Calculations on a substitutional Fe impurity at the Si site in SiO₂ (space group No. 72) with r2SCAN, against HSE06's band edges yield a donor CTL below the CB minimum of 6.48 eV, an acceptor CTL w.r.t. VBM of 2.70 eV, a depth of the deepest CTL from the closest band edge of 2.70 eV, a defect emission peak energy of 3.72 eV and a classical capture barrier of 2.86 eV. With a hydrogen-like model (on r2SCAN's band mass), we obtain for interstitial Cu in AlHg₂AgS₄ (space group No. 121) (remark: a hydrogen-like estimate) a donor CTL below the CB minimum of 0.01 eV and a depth of the deepest CTL from the closest band edge of 0.01 eV. With r2SCAN, against HSE06's band edges, we obtain for Ru on P's site in Cu3POSe3 (space group Cm) a donor CTL below the CB minimum of 1.10 eV, an acceptor CTL w.r.t. VBM of 0.67 eV and a depth of the deepest CTL from the closest band edge of 0.60 eV. With r2SCAN, against HSE06's band edges, we obtain for a substitutional Sn impurity at the Y site in Ti₃Y₂O₉ (space group No. 62) a donor CTL below the CB minimum of 0.83 eV, an acceptor CTL w.r.t. VBM of 3.05 eV and a depth of the deepest CTL from the closest band edge of 0.83 eV. Calculations on interstitial Ni in Ga₂SiSe (space group No. 122) with r2SCAN, against HSE06's band edges yield a donor CTL below the CB minimum of 1.15 eV, an acceptor CTL w.r.t. VBM of 1.73 eV and a depth of the deepest CTL from the closest band edge of 0.61 eV. With r2SCAN, against HSE06's band edges, we obtain for a substitutional Sn impurity at the Se site in ordered Mg₀.₂₅Zn₀.₇₅Se (space group No. 215) a donor CTL below the CB minimum of 1.54 eV, an acceptor CTL w.r.t. VBM of 1.81 eV and a depth of the deepest CTL from the closest band edge of 1.09 eV. Calculations on a substitutional Ge impurity at the P site in ordered Cd₀.₅Zn₀.₅SiP₂ (space group No. 82) with r2SCAN, against HSE06's band edges yield a donor CTL below the CB minimum of 1.68 eV, an acceptor CTL w.r.t. VBM of 0.98 eV and a depth of the deepest CTL from the closest band edge of 0.98 eV. With r2SCAN+rVV10, against HSE06's band edges, we obtain for interstitial Cd in Cd₂MgTe₃ (space group No. 9) a donor CTL below the CB minimum of 0.65 eV and a depth of the deepest CTL from the closest band edge of 0.76 eV. Calculations on a substitutional Y impurity at the Hf site in ordered Hf₀.₇₅Ti₀.₂₅O₂ (space group No. 121) with r2SCAN, against HSE06's band edges yield a donor CTL below the CB minimum of 4.50 eV, an acceptor CTL w.r.t. VBM of 0.65 eV, a depth of the deepest CTL from the closest band edge of 0.65 eV, a defect emission peak energy of 3.37 eV and a classical capture barrier of 2.38 eV. With r2SCAN, against HSE06's band edges, we obtain for interstitial Co in Si2ON2 (space group Cmc21) a donor CTL below the CB minimum of 2.18 eV, an acceptor CTL w.r.t. VBM of 4.47 eV and a depth of the deepest CTL from the closest band edge of 2.18 eV. With r2SCAN, against HSE06's band edges, we obtain for a substitutional Sb impurity at the Sn site in ordered CdSn₀.₅Si₀.₅P₂ (space group No. 82) a donor CTL below the CB minimum of 0.56 eV, an acceptor CTL w.r.t. VBM of 1.78 eV, a depth of the deepest CTL from the closest band edge of 0.56 eV, a defect emission peak energy of 1.17 eV and a classical capture barrier of 1.49 eV. Calculations on interstitial As in K2NiF4-type Ca₂SiO₄ with r2SCAN, against HSE06's band edges yield a donor CTL below the CB minimum of 3.51 eV, an acceptor CTL w.r.t. VBM of 2.92 eV and a depth of the deepest CTL from the closest band edge of 2.92 eV. With r2SCAN+rVV10, against HSE06's band edges, we obtain for a substitutional Ti impurity at the Cu site in ordered CuGaTe₁.₅S₀.₅ (space group No. 5) a donor CTL below the CB minimum of 0.28 eV, an acceptor CTL w.r.t. VBM of 1.20 eV, a depth of the deepest CTL from the closest band edge of 0.28 eV, a defect emission peak energy of 0.95 eV and a classical capture barrier of 2.02 eV. With r2SCAN+rVV10, against HSE06's band edges, we obtain for interstitial P in AgC₂N₃ (space group No. 152) a donor CTL below the CB minimum of 2.65 eV, an acceptor CTL w.r.t. VBM of 2.39 eV and a depth of the deepest CTL from the closest band edge of 1.98 eV. With r2SCAN, against HSE06's band edges, we obtain for a substitutional Mn impurity at the Mo site in Mo₃Zn₂O₈ (space group No. 186) a donor CTL below the CB minimum of 1.87 eV, an acceptor CTL w.r.t. VBM of 2.33 eV, a defect emission peak energy of 1.24 eV and a classical capture barrier of 0.60 eV. With a hydrogen-like model (on r2SCAN's band mass), we obtain for interstitial Sc in ordered Sc₀.₂₅Ga₀.₇₅N (space group No. 8) (remark: a hydrogen-like estimate) a donor CTL below the CB minimum of 0.03 eV. With a hydrogen-like model (on r2SCAN+rVV10's band mass), we obtain for interstitial Cu in ordered In₀.₈₇₅Ga₀.₁₂₅P (space group No. 216) (remark: a hydrogen-like estimate) a donor CTL below the CB minimum of 0.01 eV and a depth of the deepest CTL from the closest band edge of 0.01 eV. Calculations on interstitial Al in ZnBeGe₂As₄ (space group No. 121) with a hydrogen-like model (on r2SCAN's band mass) (remark: a hydrogen-like estimate) yield a donor CTL below the CB minimum of 0.01 eV. With r2SCAN, against HSE06's band edges, we obtain for interstitial Mg in Ca3MoO6 (space group R-3) a donor CTL below the CB minimum of 0.59 eV and a depth of the deepest CTL from the closest band edge of 0.87 eV. With r2SCAN+rVV10, against HSE06's band edges, we obtain for a substitutional P impurity at the S site in ordered Sb₂Se₂.₂₅S₀.₇₅ (space group No. 2) a donor CTL below the CB minimum of 0.87 eV, an acceptor CTL w.r.t. VBM of 0.61 eV, a depth of the deepest CTL from the closest band edge of 0.61 eV, a defect emission peak energy of 0.83 eV and a classical capture barrier of 0.44 eV. Calculations on interstitial H in Mg₂AsN₃ (space group No. 36) with r2SCAN, against HSE06's band edges yield a donor CTL below the CB minimum of 0.94 eV, a depth of the deepest CTL from the closest band edge of 0.94 eV, an acceptor CTL w.r.t. VBM of 3.17 eV and a formation energy of H_i⁺ at the VBM of -0.82 eV. Calculations on interstitial H in TiPtSr₂O₆ (space group No. 87) with r2SCAN, against HSE06's band edges yield a donor CTL below the CB minimum of 0.31 eV, a depth of the deepest CTL from the closest band edge of 0.31 eV, an acceptor CTL w.r.t. VBM of 2.27 eV and a formation energy of H_i⁺ at the VBM of -0.66 eV. Calculations on interstitial Cl in Bi4SeS5 (space group C2/m) with r2SCAN+rVV10, against HSE06's band edges yield a donor CTL below the CB minimum of 0.06 eV, an acceptor CTL w.r.t. VBM of 0.93 eV and a depth of the deepest CTL from the closest band edge of 0.06 eV. Calculations on interstitial Cl in CdMg₂Se₃ (space group No. 9) with r2SCAN+rVV10, against HSE06's band edges yield a donor CTL below the CB minimum of 1.54 eV, an acceptor CTL w.r.t. VBM of 1.35 eV and a depth of the deepest CTL from the closest band edge of 1.35 eV.